rev-vdW-DF2 run on GaB3N3P(11-20) surface in P3m1, 4.3 Å thick film finished: electron affinity = 4.8 eV
r2SCAN run on CaAu2Ge2 in I4/mmm, substitutional Al impurity at the Ge site, substituted fraction x = 1/10 finished: lattice constant a = 4.450 Å, lattice constant c = 10.31 Å, mean distance from the doped site to its 5 nearest neighbours = 2.514 Å, change in volume per atom = -0.169 %
HSE06 run on SrAg8Ga4 in C2/m, neutral vacancy on the Ag sublattice (14-fold site), supercell size: 26 atoms, reference: pure elements (remark: doubtful: it includes the strain energy of another functional's geometry) finished: formation energy = 0.6 eV
r2SCAN run on Ag5Pb2O6 in P-31m, substitutional Cl impurity at the O site, substituted fraction x = 1/12 finished: density of states within about 0.4 eV of the Fermi level = 0.082 states/eV per atom
PET-OMat-S (machine-learned potential) run on ordered PbSe0.25Te0.75 in Pm, substitutional Sn impurity at the Pb site (site 3 of 4), substituted fraction x = 1/16 finished: substitution energy = 0.3 eV
r2SCAN run on MgNi4O8 in R-3m, substitutional N impurity at the O site (3-fold site), substituted fraction x = 1/16 (remark: not the ground state; doubtful: the moment doesn't fit the electron count, so bands are partly filled on this k-mesh) finished: net spin moment of the cell = 4.388 μB, largest spin moment on one atom = 1.659 μB
HSE06 run on ZrCoSi(100) surface in P4/nmm, 13.0 Å thick film finished: density of states within about 0.2 eV of the Fermi level = 0.410 states/eV per atom
r2SCAN+rVV10 run on MnNiCu2(100) surface in I-4m2, 5.4 Å thick film finished: largest spin moment on one atom = 4.222 μB
r2SCAN run on Rh8Sn in I4/mmm finished: calculated band gap = 0.0 eV
PBEsol run on Zr4AuGaN2 in P-6m2, (11-20) surface, 4.9 Å film finished: surface energy = 1.9 J/m²
HSE06+D3(BJ) run on VSnPtSe6 in Cm, 2D slab, 2 layers thick finished: electron affinity = 5.8 eV
r2SCAN run on AgGaTe2 in P21/c finished: calculated smallest direct gap = 0.895 eV [measured: AgGaTe2 (chalcopyrite, I-42d): band gap = 1.35 eV]